| crystal | symmetry | system | theory | result | measured |
|---|---|---|---|---|---|
| Ga2Al3As5 | P1 | neutral Al-on-Ga antisite (site 1 of 2), 30-atom cell, from the pure elements | SevenNet-l3i5 (machine-learned potential) | E_form -0.3 eV | - |
| MoS2 (molybdenum(IV) sulfide) | - | 2D slab | WC | electron affinity (EA) 4.4 eV | - |
| NbAlN2 | No. 164 | point defect Va_Nb (q = 0), +2.4% biaxial strain in the (0001) plane of the ordered structure, 36-atom supercell, referenced to the pure elements | DFT (PBE) | E_form 1.5 eV | - |
| NiPt | No. 166 | (11-20) slab, 5.4-Å-thick slab | DFT (PBE) | theoretical energy band gap 0.0 eV | bulk Pt0.5Ni0.5 (alloy, disordered fcc, Fm-3m): band gap = 0 eV (a metal, no gap) |